Calculated properties

DFT-PBEsol gives BiIn2 (Fm-3m) (on the lattice of AuIn2) a computed E_gap of 0.00 eV. r2SCAN0 gives NaLi2Sb (Fm-3m) (at 5 GPa) a computed E_gap of 2.38 eV. PBE0 predicts that ScGaAl2N4 (P4mm) (+2% uniaxial strain along [001]) has a computed E_gap of 2.62 eV. GW (G₀W₀@PBE) predicts that CdTe (+3% biaxial strain in the (001) plane) has a computed E_gap of 1.21 eV. Experiment gives unstrained CdTe (F-43m) a band gap of 1.56 eV (0 K).